Calculated properties

Si on C's site (charge +1; spin moment 1 μB; 0.3 Å into the amorphous SiO2 from the interface; nearest its centre are Si at 0.0 Å, O at 1.6 Å and Si at 2.2 Å) in a stack of SiO2 on 4H-SiC(1-100) was studied in PBEsol on HSE06 geometries (remark: atoms' shifts narrowly missed their lab check; one small model of the interface), where its initial-state C 1s binding-energy shift caused by the defect (one atom 3.4 Å from the defect's centre, the higher in value of 2 sorts there) equals 0.64 eV and its initial-state C 1s binding-energy shift caused by the defect (one atom 3.6 Å from the defect's centre) equals 0.70 eV.